Simulation summary

NbRuCoIr [F-43m] / PBEsol+DMFT / largest persistent d-electron local moment in the paramagnet: 0.859 μ_B / maximum short-time (τ = 0) d-shell moment: 1.729 μ_B / quasiparticle mass renormalization: 1.719
Au2In2Sb [P-3m1], (0001) plane strained biaxially by +2% / HSE / calculated E_gap: 0.00 eV
LiZn2GaO4 [I-42m] / HSE / calculated E_gap: 3.57 eV
AlTaTi [P63/mmc] / RPA@r²SCAN / E_form: -0.30 eV/atom